First-principles data

compound  case  method  remark  energy of the reaction-path starting point relative to the neutral site and H<sub>2</sub>S at infinite separation [eV]
a regular Si-Si bond near the interface of SiO2 on Si(001) (model 3)  1.6 Å into the Si from interface 1, total charge 0, reaction: Si-Si + H2S → Si-SH + H-Si  hybrid DFT (HSE06)  one path at one site in one model; an end point may not be fully relaxed; not checked against measurements  1.03